DFT results

Crystal & Case & Theory & Remark & Result \\
\hline
Cl on O's site in a stack of orthorhombic Hf0.5Zr0.5O2 between W(001) electrodes with 6.0 more O per nm² & 1.5 Å from the outermost atomic plane of the electrode at interface 1, coordinated by 1 W and 2 Zr, 7.5×10¹³ cm⁻² & hybrid DFT (HSE06) & one site in one model; the defect moves or rebonds away from this site & number of electrons donated to the metal gate by the defect, Bader partitioning 0.45; QTAIM atomic charge of Cl -0.72 e \\
O interstitial in an O-enriched TaN(001)/a-SiO2/TaN(001) stack (+4.0 O/nm²) & interface #1, 2.0 Å from the electrode's outermost atomic layer, 8.0×10¹³/cm² & hybrid DFT (HSE06) & one site in one model & number of electrons donated to the metal gate by the defect, Bader partitioning -1.00; QTAIM atomic charge of O -1.42 e \\
O vacancy in a stack of monoclinic HfO2(010) sandwiched between W(110) electrodes & in the m-HfO2 dielectric, 4.4 Å from the terminating plane of the electrode at interface 2, first shell of 3 Hf, density per area 9.4×10¹³ cm⁻² & hybrid DFT (HSE06) & one site in one model; only metastable here & number of electrons donated to the metal gate by the defect, Bader partitioning 0.50; shortest distance across the vacancy, Hf-Hf 3.59 Å \\
N interstitial in a TaN(001)/amorphous HfO2/TaN(001) stack containing 4.8 additional O per nm² & interface #1, 1.6 Å from the electrode's outermost atomic layer, 8.0×10¹³/cm² & hybrid DFT (HSE06) & one site in one model & number of electrons donated to the metal gate by the defect, Bader partitioning -1.42; QTAIM atomic charge of N -1.50 e \\
interstitial O in a stack of monoclinic ZrO2(010) between TiN(001) electrodes with 5.5 more O per nm² & 4.3 Å from the electrode's outer plane at interface 1, in the monoclinic ZrO2, 9.2×10¹³ per cm² & DFT (r2SCAN) & one site in one model; the defect moves or rebonds away from this site & number of electrons donated to the metal gate by the defect, Bader partitioning -0.96; QTAIM atomic charge of O -1.33 e; shortest bond length of the O atom, to Zr 2.08 Å \\
O vacancy in a stack of orthorhombic Hf0.5Zr0.5O2 between TiN(111) electrodes & interface 1, 6.8 Å between the site and the outermost electrode plane, in o-phase Hf0.5Zr0.5O2, nearest neighbours 1 Hf and 2 Zr, 6.3·10¹³ cm⁻² & LAK & one site in one model & number of electrons donated to the metal gate by the defect, Bader partitioning 0.00 \\
W on Si's site in a stack of amorphous SiO2 between W(110) electrodes with 1.8 more O per nm² & 2.2 Å from the outer electrode plane, interface 1, nearest neighbours 4 O, 8.8×10¹³ per cm² & DFT-PBEsol & one site in one model; the defect moves or rebonds away from this site; includes another atom's leaving its site & number of electrons donated to the metal gate by the defect, Bader partitioning -0.07; QTAIM atomic charge of W 1.81 e \\
interstitial F in a stack of amorphous Al2O3 between TaN(001) electrodes with 4.8 more O per nm² & 2.0 Å from the electrode's outer plane at interface 1, 8.0×10¹³ per cm² & hybrid DFT (HSE06) & one site in one model & number of electrons donated to the metal gate by the defect, Bader partitioning -0.68; QTAIM atomic charge of F -0.87 e \\
F_i defect in an MIM stack, Ru(0001)/a-Al2O3/Ru(0001) & interface #1, 2.2 Å from the electrode's outermost atomic layer, 10.5×10¹³/cm² & LAK & one site in one model & number of electrons donated to the metal gate by the defect, Bader partitioning -0.65; QTAIM atomic charge of F -0.87 e \\
H on O's site in a stack of amorphous HfO2 between Pt(111) electrodes & 1.9 Å from the outermost atomic plane of the electrode at interface 1, coordinated by 2 Hf and 1 Pt, 9.9×10¹³ cm⁻² & DFT (r2SCAN) & one site in one model; the defect moves or rebonds away from this site & number of electrons donated to the metal gate by the defect, Bader partitioning 1.40; shortest bond length of the H atom, to O 0.990 Å; QTAIM atomic charge of H 0.54 e \\
Ti_Hf in the TiN(001)/a-HfO2/TiN(001) stack with 5.2 excess O per nm² & 2.6 Å from the outermost atomic plane of the electrode at interface 1, coordinated by 1 N and 7 O, 8.6×10¹³ cm⁻² & DFT-PBEsol & one site in one model & number of electrons donated to the metal gate by the defect, Bader partitioning -0.03; QTAIM atomic charge of Ti 2.21 e \\
an O vacancy in a stack of amorphous Ta2O5 between TiN(001) electrodes & 2.1 Å from the electrode's outer plane at interface 1, at a site bonded to 2 Ta + 1 Ti, 8.6×10¹³ per cm² & LAK & one site in one model & number of electrons donated to the metal gate by the defect, Bader partitioning 0.17 \\